DFT results

PBEsol on HSE06 geometries gives a substitutional Be impurity at the B site neighboring a missing N atom in hexagonal BN (at the experimental lattice constants, +1 charge state, spin-1/2, near-Cs symmetry) (remark: this charge is never the stable one) a spin population summed over all B atoms of 0.78 electrons, a spin population summed over all Be atoms of 0.06 electrons and a spin population summed over all N atoms of 0.16 electrons.